Calculated properties

According to r²SCAN, the TiGa₃/ZnO (0001̄) interface has an interface energy of -1.39 J/m².
At the r²SCAN level, the MgIn/GaN (0001̄) interface shows an interface energy of 1.28 J/m².
At the r²SCAN level, the TiN/CdS (0001̄) interface shows an interface energy of 0.79 J/m².
According to r²SCAN, ErPt2 on c-BN(001) has an interface energy of 3.09 J/m².
According to r²SCAN, Ti3Pt5 on GaSb(001) has an interface energy of 0.80 J/m².
At the r²SCAN level, the HfC/BeTe (001) interface shows an interface energy of 0.88 J/m².
According to r²SCAN, YRh on ZnO(10-10) has an interface energy of -2.44 J/m².
According to r²SCAN, the LaS/GaN (0001) interface has an interface energy of 1.38 J/m².
At the r²SCAN level, Sc3CoC4 on O-terminated diamond(110) shows an interface energy of -2.82 J/m².
According to r²SCAN, the InP₃/Si (001) interface has an interface energy of 0.40 J/m².
According to r²SCAN, the ErH₂/Ge (001) interface has an interface energy of 0.73 J/m².
At the r²SCAN level, Mg on diamond(001) shows an interface energy of 3.02 J/m².